Simulation summary

La2Cu3Ga intermetallic (space group Fmmm, no. 69) by r²SCAN => ħω_p 3.16 eV, root-mean-square Fermi velocity 3.04 ×10⁵ m/s, electrical resistivity times electron MFP 17.1 ×10⁻¹⁶ Ω m², lowest free-carrier plasma energy 2.36 eV, largest principal plasma frequency 3.53 eV, resistivity × MFP along the best axis 14.2 ×10⁻¹⁶ Ω m²
lanthanum zinc germanide La3ZnGe3 (space group Imm2, no. 44) by r²SCAN => shear modulus of elasticity 44.8 GPa, elastic modulus (E) 110 GPa, Poisson's ratio σ 0.23, density 6.52 g/cm³, incompressibility K 68.3 GPa, universal elastic anisotropy (AU) 0.28
Tl3Tm3NpS8 (space group R-3m) by r²SCAN+rVV10 => E(VB) − E(VB−1) in the spin channel of the valence-band maximum 0.25 eV
Co2HfGa intermetallic (space group P4/mmm, no. 123) by r²SCAN => CIELAB lightness L* 74, a* 0.00, yellowness (b*) -3, colour coordinate C* (CIELAB) 3
lithium cadmium palladium fluoride LiCdPdF6 (space group P42nm, no. 102) by HSE06 => maximum magnitude of the atomic-sphere moment μ(Pd) 0.62 μB
BaCa2Zn3 intermetallic (space group P4/mmm, no. 123) by r²SCAN => formation energy -0.2 eV atom⁻¹
cesium lutetium molybdenum oxide CsLuMo2O8 (space group P-3m1, no. 164) by r²SCAN => magnitude of the Lu quadrupole coupling constant 472 MHz, highest zero-field quadrupole resonance frequency of the Lu nuclei 101 MHz, electric field gradient Vzz at Mo 1.93 ×10²¹ V/m², (Vxx − Vyy)/Vzz at the Mo site 0.00, magnitude of the Mo quadrupole coupling constant 1.03 MHz, highest zero-field quadrupole resonance frequency of the Mo nuclei 0.308 MHz
strontium manganese palladium oxide Sr2MnPdO6 (space group R-3, no. 148) by HSE06 => maximum magnitude of the atomic-sphere moment μ(Mn) 2.65 μB